First-principles data

Calculations on MgTe in Fm-3m (at 300 K) with r²SCAN+rVV10 yield a lattice thermal conductivity of 5.2 W/(m K), an isotopically pure lattice thermal conductivity of 5.3 W/(m K), a lattice thermal conductivity in 100 nm grains of 2.8 W/(m K), a lattice thermal diffusivity of 3.4 mm²/s, an isochoric heat capacity of 1.53 MJ/(m³ K) and a heat capacity weighted anharmonic linewidth percent of frequency of 7.0.
With r²SCAN and HSE06, we obtain for Ca3MnN3 in No. 63 a static dielectric constant of 18.7.